Calculated properties

GeO2/Ge(001) stack, Ge dangling bond (backed by three O) (charge +1; 4.4 Å into the amorphous GeO2 from the interface; nearest its centre are Ge at 0.0 Å, O at 1.7 Å and O at 1.7 Å) in a stack
functional: PBEsol on HSE06 geometries
remark: atoms' shifts narrowly missed their lab check; one small model of the interface; atoms move off their sites
initial-state ΔBE(Ge 2p) due to the defect (single atom, higher ΔBE of 2 site types 3.2 Å from defect center): 1.09 eV
defect-induced Ge 2p BE shift in the initial-state approximation (one atom, 3.3 Å from the defect center): 0.53 eV
defect-induced Ge 2p BE shift in the initial-state approximation (one atom, 3.4 Å from the defect center): 0.90 eV
defect-induced Ge 2p BE shift in the initial-state approximation (one atom, 3.7 Å from the defect center): 1.30 eV
defect-induced O 1s BE shift in the initial-state approximation (one atom, 3.7 Å from the defect center): 0.42 eV
defect-induced O 1s BE shift in the initial-state approximation (one atom, 3.8 Å from the defect center): 0.37 eV